DFT results

tetragonal (P42/nmc) ZrO2 with Ta on 12.5% of the cation sites and compensating vacancies on 3.12% of the cation sites, stress-free, one quasi-random Zr27Ta4O64 cell / LDA (remark: not checked against measurements) / shortest lattice parameter of the pseudocubic cell: 5.022 Å / pseudocubic lattice parameter b_pc, with a_pc ≤ b_pc ≤ c_pc: 5.035 Å / longest edge of the pseudocubic cell: 5.117 Å
ZrO2 + 6.25 at.% Ce (cation basis), orthorhombic Pbca, antipolar, epitaxial constraint: polar phase (001), biaxial strain -2%, orientation of lowest energy for this phase, 1 SQS, Zr30Ce2O64 / r2SCAN (remark: not checked against measurements) / shortest lattice parameter of the pseudocubic cell: 4.997 Å / pseudocubic lattice parameter b_pc, with a_pc ≤ b_pc ≤ c_pc: 5.199 Å / longest edge of the pseudocubic cell: 5.295 Å
Hf0.5Zr0.5O2 with the monoclinic P21/c structure, Lu acceptors on 12.5% of the cation sublattice, O-site vacancies (3.12%) providing charge compensation, fully relaxed, single Hf14Zr14Lu4O62 SQS / HSE06 (remark: not checked against measurements) / shortest lattice parameter of the pseudocubic cell: 5.186 Å / pseudocubic lattice parameter b_pc, with a_pc ≤ b_pc ≤ c_pc: 5.193 Å / longest edge of the pseudocubic cell: 5.339 Å
ZrO2 with the monoclinic P21/c structure, Mg acceptors on 3.12% of the cation sublattice, O-site vacancies (1.56%) providing charge compensation, epitaxial constraint: polar phase (001), biaxial strain -3%, orientation of lowest energy for this phase, 1 SQS, Zr31MgO63 / r²SCAN+rVV10 (remark: not checked against measurements) / shortest lattice parameter of the pseudocubic cell: 4.907 Å / pseudocubic lattice parameter b_pc, with a_pc ≤ b_pc ≤ c_pc: 5.103 Å / longest edge of the pseudocubic cell: 5.422 Å
antipolar orthorhombic (Pbca) HfO2, clamped to the polar phase's (111) plane at -2% biaxial strain, in its own lowest orientation / PBEsol (remark: not checked against measurements) / shortest lattice parameter of the pseudocubic cell: 4.960 Å / pseudocubic lattice parameter b_pc, with a_pc ≤ b_pc ≤ c_pc: 5.010 Å / longest edge of the pseudocubic cell: 5.181 Å
Ti-doped polar orthorhombic HfO2 (Pca2₁) with Ti on 6.25% of cation sites, epitaxial constraint: polar phase (111), biaxial strain -1%, orientation of lowest energy for this phase, 1 SQS, Hf30Ti2O64 / r2SCAN (remark: not checked against measurements) / shortest lattice parameter of the pseudocubic cell: 4.991 Å / pseudocubic lattice parameter b_pc, with a_pc ≤ b_pc ≤ c_pc: 5.027 Å / longest edge of the pseudocubic cell: 5.216 Å
HfO2 in the tetragonal P42/nmc structure with Mn replacing 6.25% of the cations, charge-balanced by vacancies on 3.12% of the O sites, fully relaxed, single Hf30Mn2O62 SQS / r²SCAN+rVV10 (remark: not checked against measurements; the tetragonal cell is distorted, and is tetragonal only on average) / shortest lattice parameter of the pseudocubic cell: 5.068 Å / pseudocubic lattice parameter b_pc, with a_pc ≤ b_pc ≤ c_pc: 5.083 Å / longest edge of the pseudocubic cell: 5.121 Å
ZrO2 in the tetragonal P42/nmc structure with La replacing 12.5% of the cations, charge-balanced by vacancies on 3.12% of the O sites, epitaxial constraint: polar phase (001), biaxial strain -2%, orientation of lowest energy for this phase, 1 SQS, Zr28La4O62 / PBEsol (remark: not checked against measurements; the tetragonal cell is distorted, and is tetragonal only on average) / shortest lattice parameter of the pseudocubic cell: 5.025 Å / pseudocubic lattice parameter b_pc, with a_pc ≤ b_pc ≤ c_pc: 5.152 Å / longest edge of the pseudocubic cell: 5.237 Å
75 cat% Zr-doped t-HfO2 (P42/nmc) with dopants filling, one after another, neighboring cation layers normal to the polar-phase a axis, variable-cell relaxation to zero stress, Zr24Hf8O64 supercell / LDA / shortest lattice parameter of the pseudocubic cell: 5.024 Å / pseudocubic lattice parameter b_pc, with a_pc ≤ b_pc ≤ c_pc: 5.024 Å / longest edge of the pseudocubic cell: 5.109 Å
non-polar orthorhombic (Pbcn) Hf0.5Zr0.5O2, clamped to the polar phase's (001) plane at -3% biaxial strain, in its own lowest orientation, one quasi-random Hf16Zr16O64 cell / r²SCAN+rVV10 (remark: not checked against measurements) / shortest lattice parameter of the pseudocubic cell: 4.889 Å / pseudocubic lattice parameter b_pc, with a_pc ≤ b_pc ≤ c_pc: 5.093 Å / longest edge of the pseudocubic cell: 5.792 Å
La:HfO2, tetragonal P42/nmc, 6.25% cation-site substitution with 1.56% compensating and 1.56% additional uncompensated O-site vacancies, fully relaxed, single Hf30La2O62 SQS / r2SCAN (remark: not checked against measurements; the tetragonal cell is distorted, and is tetragonal only on average) / shortest lattice parameter of the pseudocubic cell: 5.124 Å / pseudocubic lattice parameter b_pc, with a_pc ≤ b_pc ≤ c_pc: 5.125 Å / longest edge of the pseudocubic cell: 5.168 Å
gadolinium–cerium co-doped tetragonal ZrO2 (P42/nmc), on 12.5% and 6.25% of cation sites respectively, with 3.12% of O sites vacant as compensation, fully relaxed, single Zr26Gd4Ce2O62 SQS / LDA (remark: not checked against measurements) / shortest lattice parameter of the pseudocubic cell: 5.096 Å / pseudocubic lattice parameter b_pc, with a_pc ≤ b_pc ≤ c_pc: 5.113 Å / longest edge of the pseudocubic cell: 5.120 Å